Within HSE, tungsten incorporated on the silicon sublattice in Si2CN4 (#41) is found to have a shortest W–N separation, defect charge -1 of 1.96 angstrom, a Δr(W) from the lattice site, q = -1 of 0.32 angstrom, a shortest W–N separation, defect charge -2 of 1.69 angstrom, a Δr(W) from the lattice site, q = -2 of 0.88 angstrom, a shortest W–N separation, defect charge -3 of 1.80 angstrom and a Δr(W) from the lattice site, q = -3 of 0.87 angstrom.